DFT results

According to DFT (LDA), the magnesium scandium tin oxide MgSc$_{2}$SnO$_{6}$ (P$\bar{6}$m2, no. 187) has a theoretical bandgap energy of 1.45 eV.

According to PBEsol+DMFT, the Fe-Sn compound Fe$_{3}$Sn (P6$_{3}$/mmc, no. 194) (under uniaxial strain of +1% in the [1$\bar{1}$00] direction) has a maximum long-time d-shell magnetic moment in the paramagnetic phase of 1.678 Bohr magnetons, a max. d-shell μ$_{inst}$ of 2.265 Bohr magnetons and a quasiparticle mass enhancement of 4.348.

According to DFT-PBEsol, the Nb-Ta-Mo compound Nb$_{2}$TaMo$_{6}$ (C2/m, no. 12) has a D(E) averaged from about 0.2 eV below to about 0.2 eV above E$_{F}$ of 0.498 states/eV per atom.

According to r²SCAN+D3(BJ), monoclinic C5H5ClIAs (P2_1/m) (at 1 GPa) (remark: doubtful) has a directionally averaged hole effective mass (harmonic mean) of 2.575 m_e.

At the RPA@r²SCAN level, the scandium zirconium niobium carbide ScZr$_{2}$NbC$_{4}$ (Cmmm, no. 65) shows an energy per atom referenced to the P2/m atomic arrangement of -5.930 meV atom⁻¹.

According to PET-MAD-S 1.6 (machine-learned potential), the cesium yttrium thallium telluride CsY$_{2}$TlTe$_{4}$ (P$\bar{6}$m2, no. 187) has a B$_{0}$ of 30 GPa.

According to SevenNet-l3i5 (machine-learned potential), GaIn$_{5}$N$_{3}$Sb$_{3}$ (Pmm2, no. 25) (remark: doubtful: it relaxed to a cell whose proportions differ from the given one's by over 8%) has a formation energy from the elements of 0.17 eV per atom.

At the EAM (force field) level, the Ta-W compound Ta$_{3}$W$_{13}$ (Amm2, no. 38) shows a shear modulus (VRH average) of 137.7 GPa, a Hill-averaged Young's modulus of 356.0 GPa, a ν$_{VRH}$ of 0.292, a longitudinal wave velocity of the polycrystalline aggregate of 4.992 km s⁻¹, an aggregate shear-wave velocity V$_{S}$ of 2.704 km s⁻¹ and an elastic-constant Debye temperature T$_{D}$ of 355.4 K.